Simulation summary

We ran GGA-PBE on HfZrNbN3 [I4mm] and found that its density of states within about 0.2 eV of the Fermi level is 0.374 states/eV per atom. We ran TPSS on Mn3Al [Fm-3m] (remark: not the ground state) and found that its density of states within about 0.2 eV of the Fermi level is 0.834 states/eV per atom, its mean Fermi velocity is 1.870 10⁵ m/s, its spin polarisation near the Fermi level is -51.36 % and its largest spin moment on one atom is 1.514 μB. When WZrSi2 [Pmc21] is calculated with GGA-PBEsol, the density of states within about 0.2 eV of the Fermi level is 0.683 states/eV per atom. We ran GGA-PBE on PdNiGe2 [P2_1/m] (-0.5% isotropic strain within the (001) plane) and found that its density of states within about 0.2 eV of the Fermi level is 0.374 states/eV per atom, its energy relative to the unstrained cell is 0.457 meV/atom and its mean in-plane stress, positive in tension is -0.848 GPa. When MoSbF [P-6m2] is calculated with PBE+D3(BJ), the density of states within about 0.2 eV of the Fermi level is 0.787 states/eV per atom, the spin polarisation near the Fermi level is 47.89 % and the largest spin moment on one atom is 1.680 μB. When MgTiInC [P-6m2] is calculated with GGA-PBEsol, the density of states within about 0.2 eV of the Fermi level is 0.313 states/eV per atom. We ran TPSS on Al3NSb2 [P3m1] (fixed Al3NAs2 cell) and found that its density of states within about 0.2 eV of the Fermi level is 0.298 states/eV per atom. When GaPbTe [R-3m] (-1% isotropic strain within the (0001) plane) is calculated with r²SCAN+rVV10, the density of states within about 0.2 eV of the Fermi level is 0.468 states/eV per atom, the energy relative to the unstrained cell is 1.431 meV/atom and the mean in-plane stress, positive in tension is -0.666 GPa. When TiSeS [P-3m1] is calculated with PBE+D3(BJ), the density of states within about 0.2 eV of the Fermi level is 0.275 states/eV per atom, the shear modulus (Hill average) is 33.85 GPa, the Young's modulus (Hill average) is 81.29 GPa, the elastic constant C11 is 131.6 GPa, the elastic constant C12 is 26.40 GPa and the elastic constant C13 is 14.79 GPa. When Au3In4Sn2 [P-3m1] (+2.25% strain applied along the [0001] axis) is calculated with GGA-PBE, the density of states within about 0.2 eV of the Fermi level is 0.381 states/eV per atom. When TiNiAl2 [Pmc21] (+3% biaxial strain in the (100) plane) is calculated with GGA-PBEsol, the density of states within about 0.2 eV of the Fermi level is 0.821 states/eV per atom, the energy relative to the unstrained cell is 15.21 meV/atom and the mean in-plane stress, positive in tension is 5.860 GPa. We ran WC on NbSb2 [C2/m] (+1.6% isotropic strain within the (010) plane) (remark: doubtful) and found that its density of states within about 0.2 eV of the Fermi level is 0.174 states/eV per atom. We ran GGA-PBEsol on In2Ag3Ge2 [C2/m] and found that its density of states within about 0.2 eV of the Fermi level is 0.396 states/eV per atom. We ran GGA-PBEsol on C15 ZrV2 [Fd-3m] and found that its density of states within about 0.2 eV of the Fermi level is 1.876 states/eV per atom. When MnFe3 [P4/mmm] (+2% biaxial strain in (110), no Poisson relaxation) is calculated with rSCAN, the density of states within about 0.2 eV of the Fermi level is 0.878 states/eV per atom, the mean Fermi velocity is 3.268 10⁵ m/s, the spin polarisation near the Fermi level is -65.62 % and the largest spin moment on one atom is 3.265 μB. When PbSiCSn [R3m] is calculated with optB86b-vdW, the density of states within about 0.2 eV of the Fermi level is 0.354 states/eV per atom and the mean Fermi velocity is 8.155 10⁵ m/s.